DFT results

crystal & functional & remark & result \\
\hline
H_i defect in amorphous In-Ga oxide, cation ratio In:Ga = 2:1 & HISS & a learned potential made the glass; not checked against measurements & SD over sites of the (+1/-1) CTL (hydridic H only at q = -1) 0.24 eV \\
two H sitting in one O vacancy of amorphous In-Ga-Zn oxide having In:Ga:Zn = 1:4:1 & HISS & a learned potential made the glass; not checked against measurements & transition energy E(+2/0), standard deviation over sites 0.35 eV; standard deviation of the (+2/0) charge transition level over sites, after any downhill hop in each charge state 0.26 eV \\
an O vacancy in amorphous In-Ga-Zn oxide (In:Ga:Zn = 5:1:6) & DFT (r2SCAN) & a learned potential made the glass; not checked against measurements; the RPA puts such levels lower in energy; leaves out sites that trap nothing; some of its traps are shallow in r2SCAN, and may ionise in a larger cell & transition energy E(+2/0), standard deviation over sites 0.32 eV; standard deviation of the (+2/0) charge transition level over sites, after any downhill hop in each charge state 0.31 eV; std. dev. over sites of the (+2/0) charge-state transition level, both charges at a fixed site 0.28 eV \\
Cl on O's site in amorphous InGaZnO4 of low density (4.75 g/cm³) & HISS & a learned potential made the glass; not checked against measurements; some of its traps are shallow in r2SCAN, and may ionise in a larger cell & transition energy E(+1/-1), standard deviation over sites 0.19 eV \\
O_i defect in amorphous In-Zn oxide, cation ratio In:Zn = 2:1 & HISS & a learned potential made the glass; not checked against measurements, and a related check on crystals missed & transition energy E(0/-2), standard deviation over sites 0.18 eV; standard deviation over sites of the (0/-2) transition level above the valence band maximum 0.18 eV \\
O vacancy filled by one H in amorphous In-Ga-Zn oxide, In:Ga:Zn atomic ratio 2:1:1 & DD-PBE0 & a learned potential made the glass; not checked against measurements; some of its traps are shallow in r2SCAN, and may ionise in a larger cell & transition energy E(+1/-1), standard deviation over sites 0.28 eV; standard deviation of the (+1/-1) charge transition level over sites, after any downhill hop in each charge state 0.24 eV \\
single H trapped at an O vacancy in amorphous In–Ga–O with an In:Ga cation ratio of 1:5 & DD-PBE0 & a learned potential made the glass; not checked against measurements; some of its traps are shallow in r2SCAN, and may ionise in a larger cell & transition energy E(+1/-1), standard deviation over sites 0.28 eV; standard deviation of the (+1/-1) charge transition level over sites, after any downhill hop in each charge state 0.30 eV \\
O_i defect in amorphous Ga-Zn oxide, cation ratio Ga:Zn = 1:5 & HSE06 (relaxed in HSE06) & a learned potential made the glass; not checked against measurements, and a related check on crystals missed & transition energy E(0/-2), standard deviation over sites 0.11 eV; transition energy E(0/-1), standard deviation over sites 0.29 eV; transition energy E(-1/-2), standard deviation over sites 0.24 eV; standard deviation over sites of the (0/-2) transition level above the valence band maximum 0.11 eV; standard deviation over sites of the (0/-1) transition level above the valence band maximum 0.29 eV; standard deviation over sites of the (-1/-2) transition level above the valence band maximum 0.24 eV \\
interstitial H in amorphous In-Ga-Zn oxide (In:Ga:Zn = 4:1:1) & HSE06 (relaxed in HSE06) & a learned potential made the glass; not checked against measurements; the RPA puts such levels lower in energy & SD over sites of the (+1/-1) CTL (hydridic H only at q = -1) 0.14 eV \\
F-doped amorphous In-Ga-O (one F_O, In:Ga = 3:1) & HSE06 (relaxed in HSE06) & a learned potential made the glass; not checked against measurements; some sites trap no further electrons; some of its traps are shallow in r2SCAN, and may ionise in a larger cell & transition energy E(+1/-1), standard deviation over sites 0.40 eV \\
Cl on O's site in amorphous In-Ga-Zn oxide (In:Ga:Zn = 1:3:2) & HSE06 (relaxed in HSE06) & a learned potential made the glass; not checked against measurements; some of its traps are shallow in r2SCAN, and may ionise in a larger cell & transition energy E(+1/-1), standard deviation over sites 0.29 eV \\
interstitial hydrogen in amorphous indium gallium zinc oxide (In:Ga:Zn = 2:3:1) & DFT (r2SCAN) & a learned potential made the glass; not checked against measurements; the RPA puts such levels lower in energy; some of its traps are shallow in r2SCAN, and may ionise in a larger cell & transition energy E(+1/-1), standard deviation over sites 0.26 eV; standard deviation of the (+1/-1) charge transition level over sites, after any downhill hop in each charge state 0.25 eV \\